crystal & system & functional & remark & isotropic component of the phosphorus-31 hyperfine tensor [MHz] & axial hyperfine parameter b of phosphorus-31 (with A∥ = a + 2b) [MHz] \\
\hline
3C-GaP & Si substitutional on Ga paired with a N substitutional on P, charge 0, spin 1/2, about Cs symmetry, nucleus: P with 4 Ga at 2.36 to 2.38 Å, 6.13 Å from the atom with the most spin, mean of 2 alike & HSE06 & probably depends on the cell's size; the isotropic part lacks core polarization & 81.9 & 2.60 \\
zinc-blende InP & P antisite on the In site, charge +1, spin 1/2, about C3v symmetry, nucleus: P with 3 In at 2.56 to 2.57 Å and 1 P at 2.61 Å, with the most spin & HSE06 & its structure isn't quite that of the measured centre; the isotropic part lacks core polarization & 767 & 109 \\